DFT (r2SCAN) gives As1 Be1 P1 (P4₁2₁2, tetragonal) (remark: the doped crystal may be unstable) a r2SCAN λ_ep at a hole doping of 0.1 h⁺/atom of 1.18, an Allen–Dynes log-average phonon frequency (0.1 holes/atom, r2SCAN) of 17.9 meV, a superconducting T_c from an anisotropic r2SCAN calculation at a hole concentration of 0.1 per atom of 21.8 K and a superconducting critical temperature T_c at a hole concentration of 0.1 per atom in r2SCAN of 20.0 K.